Crystal, Symmetry, System, Functional, Remark, Electron affinity (EA) [eV]
Tl5BiTe4, -, "film, in (110) orientation,, about 9 Å thick (on the ordered crystal's own axes), with Ag for the outermost Tl", DFT-r2SCAN, -, 3.78
silver aluminium selenide, "R-3m, no. 166", "(11-20) facet, 7.4 Å film", DFT-r2SCAN, -, 3.90
Sc2Zr2O7, "C2/m, no. 12", "(110) facet, 15.8 Å film", DFT-HSE06, -, 2.28
RbNbCl6, "R-3, no. 148", "(11-20) facet, 14.1 Å film", DFT-HSE06, -, 5.04
IrPS3Se, "C2/m, no. 12", "2D slab, 2 layers", rVV10, -, 4.48
BiInTe3, "P2_1/m, no. 11", "2D slab, 2 layers", DFT (LDA), -, 4.95
hafnium pentatelluride, -, 2D slab, TASK, doubtful, 3.93
ZrSn2S2Se4, -, 2D slab, DFT (LDA), doubtful, 5.93
BaSrSi, "F-43m, no. 216", "(110) facet, 10.9 Å film", DFT-HSE06, -, 2.32
Rb2KTcO4, I-4, "(100) surface, 15.8 Å film", WC, -, 2.31
Y2ScIn3Se6, "C2/m, no. 12", "(010) facet, 12.0 Å film", DFT-r2SCAN, -, 2.91
CdZn4Se2Te3, "Cm, no. 8", "(010) facet, 6.3 Å film", DFT-PBEsol, -, 3.71
LuSF, R-3m, "(11-20) surface, 5.8 Å film", DFT-HSE06, -, 2.32
CaZnO2, "Pnma, no. 62", "(001) facet, 5.3 Å film", DFT-HSE06, -, 2.56
CdZn2S2Te, "P3m1, no. 156", "(11-20) facet, 6.1 Å film", HISS, -, 3.39
MgCdSe2, R-3m, "(11-20) surface, 7.9 Å film", HSEsol, -, 4.30